According to r2SCAN, tetragonal Pb₃ZrTi₂O₉ (P4mm, tetragonal) has a mh* (harmonic average over directions) of 0.548 m₀.
According to r2SCAN, tetragonal CsTlSe (P4/nmm, tetragonal) (remark: doubtful) has a mh* (harmonic average over directions) of 1.453 m₀.